Calculated properties

We ran rev-vdW-DF2 on the elementary step CH3C(C)CHC(CH3)CH2O* + O* → CH3C(C)CHC(CH3)CHO* + OH* on Ru(10-11) and found that its C-H distance in the transition state (breaking bond) is 1.41 Å, its H-O distance in the transition state (forming bond) is 1.20 Å, its magnitude of the transition state's imaginary frequency (rigid slab) is 1459 cm-1, its net Bader charge on the adsorbate in the transition state is -1.75 e and its zero-point correction to the forward barrier is -0.20 eV.

When the reaction Ti(N(CH3)2)2* → Ti(CH3NCH2)(N(CH3)2)* + H* on Si-terminated C54-TiSi2(111) is calculated with rev-vdW-DF2 (remark: the barrier may be too low, as DFT didn't follow the whole path), the C-H distance in the transition state (breaking bond) is 1.65 Å, the magnitude of the transition state's imaginary frequency (rigid slab) is 975 cm-1, the net Bader charge on the adsorbate in the transition state is -0.55 e and the zero-point correction to the forward barrier is -0.16 eV.

We ran rev-vdW-DF2 on the reaction cyclo[C(CH2CH3)CH2CH2CHCH]* → EtCpH* + H* on Ir(211) (EtCpH: 1-ethylcyclopentadiene) and found that its C-H distance in the transition state (breaking bond) is 1.41 Å, its magnitude of the transition state's imaginary frequency (rigid slab) is 616 cm-1, its net Bader charge on the adsorbate in the transition state is 0.01 e and its zero-point correction to the forward barrier is -0.11 eV.

We ran rev-vdW-DF2 on (CH3)3CN* → CH3C(CH2)(CH3)N* + H* on the Si-terminated (10-11) surface of hexagonal MoSi2 (remark: the surface itself rearranges) and found that its C-H distance in the transition state (breaking bond) is 1.64 Å, its magnitude of the transition state's imaginary frequency (rigid slab) is 935 cm-1, its net Bader charge on the adsorbate in the transition state is -1.74 e and its zero-point correction to the forward barrier is -0.17 eV.

When the reaction Hf(Cp)* → Hf(cyclo[CCHCHCHCH])* + H* on Si-terminated HfSi(210) (axes b < c < a) is calculated with rev-vdW-DF2, the C-H distance in the transition state (breaking bond) is 1.63 Å, the magnitude of the transition state's imaginary frequency (rigid slab) is 780 cm-1, the net Bader charge on the adsorbate in the transition state is -0.01 e and the zero-point correction to the forward barrier is -0.16 eV.

We ran rev-vdW-DF2 on C2H5* → C2H4* + H* on Pt(111) and found that its C-H distance in the transition state (breaking bond) is 1.53 Å, its magnitude of the transition state's imaginary frequency (rigid slab) is 804 cm-1, its net Bader charge on the adsorbate in the transition state is 0.19 e and its zero-point correction to the forward barrier is -0.13 eV.

When the reaction cyclo[CH2CH2CHCHCH]* → CpH* + H* on Si-terminated PtSi(011) (axes b < a < c) is calculated with rev-vdW-DF2, the C-H distance in the transition state (breaking bond) is 1.72 Å, the magnitude of the transition state's imaginary frequency (rigid slab) is 565 cm-1, the net Bader charge on the adsorbate in the transition state is -0.81 e and the zero-point correction to the forward barrier is -0.17 eV.

We ran rev-vdW-DF2 on the reaction hfac* → CF3C(O)CC(CF3)O* + H* on Rh(111) (hfac: hexafluoroacetylacetonate) and found that its C-H distance in the transition state (breaking bond) is 1.66 Å, its magnitude of the transition state's imaginary frequency (rigid slab) is 810 cm-1, its net Bader charge on the adsorbate in the transition state is -1.05 e and its zero-point correction to the forward barrier is -0.17 eV.

We ran rev-vdW-DF2 on the elementary step CH3C(O)CHCCH2* + O* → CH3C(O)CHCCH* + OH* on Mo(321) and found that its C-H distance in the transition state (breaking bond) is 1.49 Å, its H-O distance in the transition state (forming bond) is 1.27 Å, its magnitude of the transition state's imaginary frequency (rigid slab) is 1461 cm-1, its net Bader charge on the adsorbate in the transition state is -2.46 e and its zero-point correction to the forward barrier is -0.11 eV.

When the reaction Ru(tmm)(CO)3* → Ru(CH2C(CH)CH2)(CO)3* + H* on Ru/Si-terminated CsCl-type RuSi(110) (tmm: trimethylenemethane) is calculated with rev-vdW-DF2 (remark: the barrier may be too low, as DFT didn't follow the whole path), the C-H distance in the transition state (breaking bond) is 1.82 Å, the magnitude of the transition state's imaginary frequency (rigid slab) is 557 cm-1, the net Bader charge on the adsorbate in the transition state is -0.29 e and the zero-point correction to the forward barrier is -0.18 eV.

We ran rev-vdW-DF2 on the reaction cyclo[CH2CHCHCHCHCH]* → C6H6* + H* on Al-terminated RuAl(100) and found that its C-H distance in the transition state (breaking bond) is 1.70 Å, its magnitude of the transition state's imaginary frequency (rigid slab) is 549 cm-1, its net Bader charge on the adsorbate in the transition state is -0.90 e and its zero-point correction to the forward barrier is -0.10 eV.

When the decomposition of chemisorbed or physisorbed CH3CHO to surface-bound CH3CO and H on Co/Si-terminated CoSi2(110) is calculated with rev-vdW-DF2, the C-H distance in the transition state (breaking bond) is 1.60 Å, the magnitude of the transition state's imaginary frequency (rigid slab) is 569 cm-1, the net Bader charge on the adsorbate in the transition state is -1.29 e and the zero-point correction to the forward barrier is -0.19 eV.

We ran rev-vdW-DF2 on the reaction CH3O* → HCHO* + H* on Si-terminated NbSi2(10-12) and found that its C-H distance in the transition state (breaking bond) is 1.65 Å, its magnitude of the transition state's imaginary frequency (rigid slab) is 800 cm-1, its net Bader charge on the adsorbate in the transition state is -1.13 e and its zero-point correction to the forward barrier is -0.18 eV.

We ran rev-vdW-DF2 on the reaction CH3CHCH2* → CH3CHCH* + H* on Al/Sc-terminated Al3Sc(111) and found that its C-H distance in the transition state (breaking bond) is 1.73 Å, its magnitude of the transition state's imaginary frequency (rigid slab) is 897 cm-1, its net Bader charge on the adsorbate in the transition state is -1.83 e and its zero-point correction to the forward barrier is -0.17 eV.

When the reaction CH2CHCH* → CH2CCH* + H* on Cu(111) is calculated with rev-vdW-DF2, the C-H distance in the transition state (breaking bond) is 1.58 Å, the magnitude of the transition state's imaginary frequency (rigid slab) is 1033 cm-1, the net Bader charge on the adsorbate in the transition state is -0.62 e and the zero-point correction to the forward barrier is -0.18 eV.

When the reaction CH3CH2CH* → CH3CH2C* + H* on Al-terminated Al3Ti(110) is calculated with rev-vdW-DF2, the C-H distance in the transition state (breaking bond) is 1.64 Å, the magnitude of the transition state's imaginary frequency (rigid slab) is 754 cm-1, the net Bader charge on the adsorbate in the transition state is -2.08 e and the zero-point correction to the forward barrier is -0.15 eV.

When CH3CC* → CH2CC* + H* on Co(0001) is calculated with rev-vdW-DF2, the C-H distance in the transition state (breaking bond) is 1.58 Å, the magnitude of the transition state's imaginary frequency (rigid slab) is 952 cm-1, the net Bader charge on the adsorbate in the transition state is -0.86 e and the zero-point correction to the forward barrier is -0.16 eV.

When CH3NC(ads) → CH2NC(ads) + H(ads) on Si-terminated Mo5Si3(110) is calculated with rev-vdW-DF2, the C-H distance in the transition state (breaking bond) is 1.66 Å, the magnitude of the transition state's imaginary frequency (rigid slab) is 755 cm-1, the net Bader charge on the adsorbate in the transition state is -0.85 e and the zero-point correction to the forward barrier is -0.18 eV.

When CHNH* → CNH* + H* on the Al-terminated θ-CuAl2(001) surface is calculated with rev-vdW-DF2, the C-H distance in the transition state (breaking bond) is 1.71 Å, the magnitude of the transition state's imaginary frequency (rigid slab) is 891 cm-1, the net Bader charge on the adsorbate in the transition state is -2.27 e and the zero-point correction to the forward barrier is -0.17 eV.

We ran rev-vdW-DF2 on CH2OH* → CHOH* + H* on Ni(111) and found that its C-H distance in the transition state (breaking bond) is 1.55 Å, its magnitude of the transition state's imaginary frequency (rigid slab) is 806 cm-1, its net Bader charge on the adsorbate in the transition state is -0.18 e and its zero-point correction to the forward barrier is -0.12 eV.

When the decomposition of chemisorbed or physisorbed CH3CH(CH)CH3 to surface-bound CH3CH(C)CH3 and H on Al/Ni-terminated NiAl(110) is calculated with rev-vdW-DF2, the C-H distance in the transition state (breaking bond) is 1.59 Å, the magnitude of the transition state's imaginary frequency (rigid slab) is 721 cm-1, the net Bader charge on the adsorbate in the transition state is -1.16 e and the zero-point correction to the forward barrier is -0.12 eV.

We ran rev-vdW-DF2 on the elementary step CH3CH(CH3)CH3* → CH3C(CH3)CH3* + H* on the N-terminated (10-11) surface of ε-phase TaN and found that its C-H distance in the transition state (breaking bond) is 1.51 Å, its magnitude of the transition state's imaginary frequency (rigid slab) is 945 cm-1, its net Bader charge on the adsorbate in the transition state is -0.40 e and its zero-point correction to the forward barrier is -0.16 eV.

We ran rev-vdW-DF2 on CH3CCH3(a) → CH3CCH2(a) + H(a) on the Si-terminated (112) face of the tetragonal polymorph of WSi2 and found that its C-H distance in the transition state (breaking bond) is 1.44 Å, its magnitude of the transition state's imaginary frequency (rigid slab) is 1018 cm-1, its net Bader charge on the adsorbate in the transition state is -0.83 e and its zero-point correction to the forward barrier is -0.17 eV.

When the reaction Ir(CH2CHCH2)(CO)3* → Ir(CH2CHCH)(CO)3* + H* on Si-terminated IrSi(011) (axes b < a < c) is calculated with rev-vdW-DF2, the C-H distance in the transition state (breaking bond) is 1.64 Å, the magnitude of the transition state's imaginary frequency (rigid slab) is 1320 cm-1, the net Bader charge on the adsorbate in the transition state is -1.38 e and the zero-point correction to the forward barrier is -0.22 eV.